First-principles data

The (331) surface of Mg3HgTe4 (P-43m) was studied in r²SCAN, where its surface energy equals 0.40 J/m2.

A (11-2)-oriented surface of triclinic BaBiLaO6Sr (P-1) was studied in r²SCAN, where its surface energy equals 0.98 J/m2.

A (110)-oriented surface of cubic Nb6OsPt (Pm-3) was studied in r²SCAN, where its surface energy equals 2.88 J/m2.

Within r2SCAN+rVV10, a (0001)-oriented surface of trigonal Mg2P2Zn (P3m1) is found to have a surface energy of 0.84 J/m2.

A (0001)-oriented surface of trigonal Bi2Pb2Te5 (P-3m1) was studied in vdW-DF3-opt2, where its surface energy equals 0.18 J/m2.

Within r2SCAN+rVV10, a (210)-oriented surface of orthorhombic ordered MgTe0.75Se0.25 (Pmn21) is found to have a surface energy of 0.46 J/m2.

A (01-12)-oriented surface of rhombohedral Mg5N8Ta3 (R-3m) was studied in r²SCAN, where its surface energy equals 1.28 J/m2.

The (201) surface of Sr8Fe3N8 (C2/m) was studied in r²SCAN, where its surface energy equals 0.74 J/m2.

The (301) surface of TaMo4Si3 (I4/mcm) was studied in r²SCAN, where its surface energy equals 2.50 J/m2.

A (110)-oriented surface of tetragonal ErPr2Si2 (P4/mbm) was studied in r²SCAN, where its surface energy equals 1.27 J/m2.

Within r²SCAN, a (123)-oriented surface of tetragonal Ag2GeSe4Sr (I-4) (remark: perhaps lowered by a distortion) is found to have a surface energy of 0.28 J/m2.

A (210)-oriented surface of spinel Cr2CuSe4 was studied in r²SCAN, where its surface energy equals 0.78 J/m2.

A (102)-oriented surface of orthorhombic zirconium diphosphide (Pnma) was studied in r2SCAN+rVV10, where its surface energy equals 1.44 J/m2.

Within r²SCAN, a (01-11)-oriented surface of trigonal strontium magnesium tantalate (P-3m1) is found to have a surface energy of 1.32 J/m2.

Within r²SCAN, a (210)-oriented surface of cubic Co2NZr4 (Fd-3m) is found to have a surface energy of 2.18 J/m2.

A (010)-oriented surface of monoclinic GePt7Rh16 (Cm) was studied in r²SCAN, where its surface energy equals 2.38 J/m2.

The (0001) surface of K3Bi2I6Br3 (P-3m1) was studied in r2SCAN+rVV10, where its surface energy equals 0.08 J/m2.

A (001)-oriented surface of monoclinic Na2Pb2S3 (C2/m) was studied in r2SCAN+rVV10, where its surface energy equals 0.27 J/m2.

A (010)-oriented surface of triclinic In31S32TcTe16 (P1) was studied in r2SCAN+rVV10, where its surface energy equals 0.52 J/m2.

Within r²SCAN, a (101)-oriented surface of tetragonal InPd2Sc2 (P42/mnm) is found to have a surface energy of 1.24 J/m2.

A (121)-oriented surface of orthorhombic Fe4Si4Zr3 (Immm) was studied in r2SCAN+rVV10, where its surface energy equals 2.14 J/m2.

Within r2SCAN+rVV10, a (301)-oriented surface of tetragonal Cd5In2Te8 (I-4m2) (remark: perhaps lowered by a distortion) is found to have a surface energy of 0.45 J/m2.

A (101)-oriented surface of tetragonal CoPaZr (P4/mbm) (no spin) was studied in r²SCAN, where its surface energy equals 1.69 J/m2.

Within r²SCAN, a (13-41)-oriented surface of rhombohedral ordered W0.875Mo0.125 (R-3m) is found to have a surface energy of 3.81 J/m2.

Within r²SCAN, the (116) surface of SmMn2Si2 (I4/mmm) is found to have a surface energy of 1.41 J/m2.

Within r2SCAN+rVV10, a (010)-oriented surface of orthorhombic Cu2MgS4Si (Pmn21) is found to have a surface energy of 0.41 J/m2.

The (201) surface of YNi2Si (Pnma) (no spin) was studied in GGA-PBEsol, where its surface energy equals 1.72 J/m2.

The (101) surface of AgHg2GaTe4 (I-42m) was studied in r2SCAN+rVV10 (remark: perhaps lowered by a distortion), where its surface energy equals 0.34 J/m2.

Within r²SCAN, a (113)-oriented surface of monoclinic O9Sr3W2 (C2/c) is found to have a surface energy of 0.56 J/m2.

A (0001)-oriented surface of 6H-AlCaSi was studied in r²SCAN, where its surface energy equals 0.95 J/m2.

A (012)-oriented surface of orthorhombic MoN2Ti (Pmmn) was studied in r²SCAN, where its surface energy equals 2.20 J/m2.

A (103)-oriented surface of tetragonal Cu2DyGe2 (I4/mmm) was studied in r²SCAN, where its surface energy equals 1.06 J/m2.